Simulation summary

When As42Se10.4Te47.6 glass is calculated with HSE06 (remark: a learned potential made the glass), the theoretical gap without tail states is 1.45 eV.

When amorphous Si15Te85 is calculated with HSE06 (remark: a learned potential made the glass), the theoretical gap without tail states is 1.41 eV.